DFT results

Task: estimate the DFT (r2SCAN) result for cesium peroxide in Immm (biaxially strained by -1.2% in the (001) plane).
Answer: longest center-to-vertex distance in the O coordination polyhedron 1.509 Å and out-of-plane strain ε_⊥ for the (001) orientation 0.640 %

Task: estimate the DFT (PBEsol) result for Si2N2O in Cmc21 (at 12 GPa).
Answer: longest center-to-vertex distance in the O coordination polyhedron 1.624 Å and ΔV/V_0 -10.99 %